Simulation summary

Formula  System  Method  Remark  Result
reaction AlCpCl2* → AlCl2* + (Cp)* on Al/Sc-terminated Al3Sc(111)  -  optB88-vdW//rev-vdW-DF2  the same calculation in rev-vdW-DF2 missed its lab check; the surface itself rearranges; no saddle, as the path falls straight to the products  barrier along the proposed path, relative to the adsorbed reactant 0.07 eV; energy of the highest point on the proposed path relative to the gas-phase reactant -1.97 eV
Al(C2H5)3* → Al(C2H5)2* + C2H5* on Al/Co-terminated CoAl(110)  -  RPBE//rev-vdW-DF2  no saddle, as the path falls straight to the products  barrier along the proposed path, relative to the adsorbed reactant 0.09 eV; energy of the highest point on the proposed path relative to the gas-phase reactant -0.16 eV
surface decomposition of AlBr2Cl* to AlBr2* + Cl* on the Al termination of Al3Ta(110)  -  RPBE//rev-vdW-DF2  no saddle was found on the path  barrier along the proposed path, relative to the adsorbed reactant 0.31 eV; energy of the highest point on the proposed path relative to the gas-phase reactant -1.17 eV
SiH3F* → SiH2F* + H* on Ir(211)  -  RPBE//rev-vdW-DF2  it probably has a faster way to split; no saddle was found on the path; the reactant is unbound in this method, so this means little  barrier along the proposed path, relative to the adsorbed reactant 0.02 eV
the reaction Si3H8* → SiH3SiHSiH3* + H* on Si-terminated IrSi(011) (axes b < a < c)  -  r²SCAN+rVV10//rev-vdW-DF2  the same calculation in rev-vdW-DF2 missed its lab check; it probably has a faster way to split; no saddle was found on the path; the top lies below the separated reactants or products  barrier along the proposed path, relative to the adsorbed reactant -0.02 eV; energy of the highest point on the proposed path relative to the gas-phase reactant -0.71 eV
loss of F from Al(CH3CH(CH2)CH3)2F* to form Al(CH3CH(CH2)CH3)2* + F* on the NiAl(110) facet with a mixed aluminum–nickel top layer  -  optB88-vdW//rev-vdW-DF2  the same calculation in rev-vdW-DF2 missed its lab check; no saddle was found on the path; the top lies below the separated reactants or products  barrier along the proposed path, relative to the adsorbed reactant 0.59 eV; energy of the highest point on the proposed path relative to the gas-phase reactant -1.29 eV
the reaction Al(N(CH3)2)(CH3)2* → Al(N(CH3)2)(CH3)* + CH3* on Al-terminated γ-TiAl(110)  -  optB88-vdW//rev-vdW-DF2  the same calculation in rev-vdW-DF2 missed its lab check; no saddle was found on the path; the top lies below the separated reactants or products  barrier along the proposed path, relative to the adsorbed reactant -0.05 eV; energy of the highest point on the proposed path relative to the gas-phase reactant -1.81 eV
reaction Al(C2H5)(hfac)* → Al(C2H5)* + hfac* on Al-terminated θ-CuAl2(001)  hfac: hexafluoroacetylacetonate  RPBE//rev-vdW-DF2  no saddle was found on the path  barrier along the proposed path, relative to the adsorbed reactant 1.15 eV
reaction Ru(C2H5)(Cp)* → Ru(Cp)* + C2H5* on Ru(0001)  -  RPBE//rev-vdW-DF2  no saddle, as the path falls straight to the products  barrier along the proposed path, relative to the adsorbed reactant 0.24 eV
reaction Al(C2H5)(Cp)* → Al(Cp)* + C2H5* on Al/Ir-terminated IrAl(110)  -  rev-vdW-DF2  this method missed its lab check; no saddle, as the path falls straight to the products  barrier along the proposed path, relative to the adsorbed reactant 1.28 eV
dissociation of Mo((CH3)3CNH)(NH)* into Mo(NH)* and (CH3)3CNH* on Mo/N-terminated β-Mo2N(001)  -  optB88-vdW//rev-vdW-DF2  the same calculation in rev-vdW-DF2 missed its lab check; no saddle was found on the path  barrier along the proposed path, relative to the adsorbed reactant 1.16 eV
reaction Mo(CH3C(CH2)(CH3)N)* → Mo* + CH3C(CH2)(CH3)N* on Si-terminated tetragonal MoSi2(112)  -  optB88-vdW//rev-vdW-DF2  the same calculation in rev-vdW-DF2 missed its lab check; no saddle, and the path may rise further  barrier along the proposed path, relative to the adsorbed reactant 0.87 eV
reaction SiOH* → OH* + Si* on Si-terminated tetragonal WSi2(112)  -  rev-vdW-DF2  this method missed its lab check; no saddle, as the path falls straight to the products  barrier along the proposed path, relative to the adsorbed reactant 0.27 eV
elementary step *SiFI → *SiF + *I on the Si/Ti-terminated (131) facet of TiSi2 (C54 structure, a < b < c)  -  rev-vdW-DF2  this method missed its lab check; no saddle was found on the path  barrier along the proposed path, relative to the adsorbed reactant 0.08 eV
reaction SiOCH(CH2N(CH3)2)(CH3)* → dmap* + Si* on Si-terminated NiSi2(111)  dmap: 1-dimethylamino-2-propoxide  rev-vdW-DF2  this method missed its lab check; no saddle was found on the path  barrier along the proposed path, relative to the adsorbed reactant 0.11 eV
Mo(CH2CHCHCH2)3* dissociation into Mo(CH2CHCHCH2)2* and CH2CHCHCH2* on Mo(110)  -  optB88-vdW//rev-vdW-DF2  the same calculation in rev-vdW-DF2 missed its lab check; the barrier may be far too high, as the path may not begin at the reactant's lowest pose; no saddle, as the path falls straight to the products  barrier along the proposed path, relative to the adsorbed reactant 0.87 eV; energy of the highest point on the proposed path relative to the gas-phase reactant -4.84 eV
SiI2OC(CH3)(CHC(CH3)(O))(a) → SiIOC(CH3)(CHC(CH3)(O))(a) + I(a) on NiSi (111) with Ni/Si termination  -  optB88-vdW//rev-vdW-DF2  the same calculation in rev-vdW-DF2 missed its lab check; no saddle was found on the path  barrier along the proposed path, relative to the adsorbed reactant 0.18 eV
the reaction Co(CO)2* → Co(CO)* + CO* on Co/Si-terminated CoSi2(110)  -  RPBE//rev-vdW-DF2  no saddle was found on the path  barrier along the proposed path, relative to the adsorbed reactant 0.22 eV
CH3NC(CH3)NCH* → CH3NC(CH3)NC* + H* on Rh(111)  -  optB88-vdW//rev-vdW-DF2  the same calculation in rev-vdW-DF2 missed its lab check; no saddle, as the path falls straight to the products  barrier along the proposed path, relative to the adsorbed reactant 0.60 eV
surface reaction SiH3I* → SiH3* + I* on the Si-terminated MnP-type RhSi(011) surface (axes b < a < c)  -  RPBE//rev-vdW-DF2  a pose with a barely broken bond is lower; no saddle was found on the path  barrier along the proposed path, relative to the adsorbed reactant 0.25 eV
the reaction N2* → 2 N* on Sc/Si-terminated ScSi(010) (axes c < a < b)  -  rev-vdW-DF2  this method missed its lab check; an earlier saddle may be higher; no saddle was found on the path  barrier along the proposed path, relative to the adsorbed reactant 0.16 eV; energy of the highest point on the proposed path relative to the gas-phase reactant -0.60 eV
surface decomposition of MoOBr3* to MoOBr2* + Br* on the Si termination of Mo3Si(110)  -  r²SCAN+rVV10//rev-vdW-DF2  the same calculation in rev-vdW-DF2 missed its lab check; no saddle, as the path falls straight to the products  barrier along the proposed path, relative to the adsorbed reactant 0.05 eV
surface reaction Rh(CH3C(CH2)CH3)(PF3)2(ads) → Rh(PF3)2(ads) + CH3C(CH2)CH3(ads) on RhAl(110) with mixed Al/Rh termination  -  RPBE//rev-vdW-DF2  a bond is so stretched that an adsorbate may be little more than its pieces; no saddle was found on the path  barrier along the proposed path, relative to the adsorbed reactant 0.00 eV
Co(CO)3(NO)* dissociation into Co(CO)2(NO)* and CO* on Co(0001)  -  rev-vdW-DF2  this method missed its lab check; a ligand is bound by another atom than usual; it probably has a faster way to split; no saddle, as the path falls straight to the products  barrier along the proposed path, relative to the adsorbed reactant 0.20 eV
cyclo[CH(SiH2)CHCHCHCH]* → Cp* + SiH2* on Ni-terminated δ-Ni2Si(100) (* = adsorbed, axes b < a < c)  -  rev-vdW-DF2  this method missed its lab check; no saddle, as the path falls straight to the products  barrier along the proposed path, relative to the adsorbed reactant 0.67 eV
ligand detachment step on Al3Ti(110) with Al termination (Ti(CH3C(CH2)CH3)F3* → TiF3* + CH3C(CH2)CH3*)  -  RPBE//rev-vdW-DF2  no saddle was found on the path  barrier along the proposed path, relative to the adsorbed reactant 0.11 eV
the reaction Co(CH3CH(CH2)NC(CH3)NCH(CH3)CH3)(iPr-amd)* → Co(iPr-amd)* + CH3CH(CH2)NC(CH3)NCH(CH3)CH3* on Co/Si-terminated CoSi(100)  iPr-amd: N,N'-diisopropylacetamidinate  rev-vdW-DF2  this method missed its lab check; the barrier may be far too high, as the path may not begin at the reactant's lowest pose; an earlier saddle may be higher; no saddle was found on the path  barrier along the proposed path, relative to the adsorbed reactant 0.79 eV
rearrangement of Ti(NH)Cl* into Ti(HCl)N* on the N/Ti termination of TiN(100)  -  r²SCAN+rVV10//rev-vdW-DF2  the same calculation in rev-vdW-DF2 missed its lab check; probably too high; no saddle, and the path may rise further; a reactant or product has no intact minimum  barrier along the proposed path, relative to the adsorbed reactant 3.20 eV
reaction NO* → N* + O* on Si-terminated ZrSi2(021) (axes c < a < b)  -  r²SCAN+rVV10//rev-vdW-DF2  the same calculation in rev-vdW-DF2 missed its lab check; the surface itself rearranges; no saddle was found on the path  barrier along the proposed path, relative to the adsorbed reactant 0.20 eV
the reaction Ta((CH3)3CN)(N(CH3)2)2N* → Ta((CH3)3CN)(N(CH3)2)2* + N* on N-terminated ε-TaN(10-11)  -  r²SCAN+rVV10//rev-vdW-DF2  the same calculation in rev-vdW-DF2 missed its lab check; no saddle was found on the path  barrier along the proposed path, relative to the adsorbed reactant 0.60 eV